{"compound": "F3GeHg", "space_group": "No. 2", "method": "r2SCAN+rVV10 shifted to the HSE06 gap", "RI at 589 nm (3° from the c axis)": 3.47, "principal refractive index at 589 nm (55° from a)": 1.76, "index of refraction at 589 nm along a principal axis tilted 32° from b": 2.16}